We ran transition-state theory on HSE06-D3(BJ)//r2SCAN+rVV10 on the reaction O-H* + O-SnMe3* → (O)2SnMe2* + CH4 (later ligand exchange; following O-H* + SnMe4 → O-SnMe3* + CH4; the grafted Sn is bonded to one O of the surface) on a-SiO2 surface with an areal OH density of 4.1 × 10¹⁴ cm⁻² (1.45 nm² cell) (remark: r2SCAN+rVV10 missed its lab check on barriers; may be largely strain; one patch of a glass that a learned potential made) and found that its base-10 logarithm of the rate constant in s⁻¹ for crossing the activation barrier at 100 °C is -7.8, its base-10 logarithm of the rate constant in s⁻¹ for crossing the activation barrier at 200 °C is -3.8, its base-10 logarithm of the rate constant in s⁻¹ for crossing the activation barrier at 300 °C is -1.2 and its base-10 logarithm of the rate constant in s⁻¹ for crossing the activation barrier at 400 °C is 0.6.